hexagonal Bi6 Li1 Mn6 (space group P-62m) by r²SCAN => ρ 8.76 g/cc, E_compound − E_competing phases 45 meV atom⁻¹, cohesive energy per atom 2.73 eV atom⁻¹, total density of states (TDOS) at E_F 0.40 per eV per atom
Zr2GaN (space group P63/mmc) by PBE => formation enthalpy -1.2 eV atom⁻¹
hexagonal Ni1 O3 Rb1 (space group P63/mmc) by r2SCAN+U => ρ 4.24 g/cc, E_compound − E_competing phases 220 meV atom⁻¹, total density of states (TDOS) at E_F 0.83 per eV per atom
cubic Ga5 Ir4 Nb4 (space group P-43m) by r²SCAN => formation enthalpy -0.5 eV atom⁻¹
tetragonal O2 Sr1 (space group I4/mmm), start: r²SCAN by GW (G₀W₀@r2SCAN) => calculated band gap 5.9 eV
orthorhombic Be1 C1 O3 (space group Pma2) by an optimally tuned hybrid (PBE-based) => offset of the lowest direct gap above the band gap, calculated with the optimally tuned hybrid 0.23 eV, tuned fraction of short-range exact exchange 38.1 %, ⟨r²⟩ − ⟨r⟩² of the Wannier function used for tuning 0.83 Å²
tetragonal Cs7 F11 Mn2 (space group I4/mmm) by r2SCAN+U => volume per atom 22 Å³/atom
orthorhombic As1 Mn4 Na1 Se3 (space group Pmm2) by r²SCAN => formation enthalpy -0.8 eV atom⁻¹
cubic Mn3 Se4 (space group Fd-3m) by r2SCAN+rVV10 => ρ 5.22 g/cc, E_compound − E_competing phases 34 meV atom⁻¹, cohesive energy per atom 3.82 eV atom⁻¹, total density of states (TDOS) at E_F 0.44 per eV per atom
triclinic Fe1 O4 Sc1 Sr1 (space group P-1) by r2SCAN+U+rVV10 => ρ 4.39 g/cc, E_compound − E_competing phases 67 meV atom⁻¹
Pd2HgSb2 (space group P3m1), no spin by r2SCAN+rVV10 => ρ 10.17 g/cc, cohesive energy per atom 3.33 eV atom⁻¹, total density of states (TDOS) at E_F 0.425 per eV per atom
tetragonal O4 Rh1 V1 (space group P-421m) by r2SCAN+rVV10 => formation enthalpy -1.9 eV atom⁻¹
RbK2Cu3P2 (space group R-3m) by r²SCAN => volume per atom 24 Å³/atom
monoclinic Cr1 Fe1 O3 (space group C2/m) by r2SCAN+U => net magnetic moment μ 0.0 μ_B/atom
tetragonal Ge2 Ni6 P1 (space group I4/mmm) by r²SCAN => net magnetic moment μ 0.0 μ_B/atom
rhombohedral Cs3 Sb7 (space group R3m) by HSEsol => calculated band gap 1.7 eV